[GGA-PBEsol] monoclinic Y4In2O9 [Cm, no. 8]: static dielectric constant κ = 21.1
[HSE03] orthorhombic AgSn2Te3 [Immm, no. 71]: incompressibility = 49 GPa